Simulation summary

crystal	symmetry	method	plasma frequency [eV]	√⟨v_F²⟩ [×10⁵ m/s]	ρ·λ [×10⁻¹⁶ Ω m²]	lowest free-carrier plasma energy [eV]	maximum plasma frequency [eV]	ρλ product along the best axis [×10⁻¹⁶ Ω m²]
Al4 Ir1 Pt1 Sr2	Amm2	r²SCAN	3.99	5.38	17.7	2.72	4.73	13.1